Simulation summary

According to r2SCAN+U, monoclinic MnAlBO5 (P2_1/c) has a formation enthalpy of -2.6 eV per atom.
According to r2SCAN+rVV10, orthorhombic PdOsS3 (Pna2_1) has a formation enthalpy of -0.3 eV per atom.
At the r2SCAN+U level, monoclinic Mg2Cd5FeSn4O16 (P2) shows a formation enthalpy of -1.9 eV per atom.
According to r2SCAN+rVV10, monoclinic Rb5K4Pt2C4I5 (C2) has a formation enthalpy of -0.9 eV per atom.
At the r2SCAN level, monoclinic LiAlH4 (LAH) (P2_1/c) shows a formation enthalpy of -0.2 eV per atom. Experiment gives LiAlH4 (monoclinic, P21/c) a formation enthalpy of -117 kJ/mol (298.15 K).
According to r2SCAN+rVV10, trigonal Zr2SnS6 (P-3m1) has a formation enthalpy of -1.4 eV per atom.
At the r2SCAN+rVV10 level, orthorhombic MgMnTa2Se6 (Imm2) shows a formation enthalpy of -1.0 eV per atom.
At the r2SCAN level, trigonal Lu2RuO6 (P321) shows a formation enthalpy of -2.5 eV per atom.